r2SCAN predicts that the (10-11) surface of Ta4Zn3 (P6/mmm) (ending in half a plane of Zn over Ta) has a tensile surface stress averaged over directions of 2.7 N/m.
r2SCAN predicts that the (011̄) face of Lu₂Cu(SO₄)₂(TeO₃)₂ (P1̄) (O termination above O, a half-occupied layer of S, O, O and Lu) has a moment within spheres of topmost atoms (Cu) of 0.67 μB.
r2SCAN with HSE06 band edges gives Co on Mg's site in SrLaMgTaO6 (Pc) (remark: further charges may be stable) a transition level above valence band (0/-1) of 4.41 eV and a transition level below conduction band (0/-1) of 1.39 eV.
r2SCAN gives the (101̄) face of Ba₂Yb(BO₃)₂Cl (P2₁/m) (Ba (out of BaO) termination above O, O (out of BaO) and B) a moment within spheres of topmost atoms (Yb) of 0.90 μB.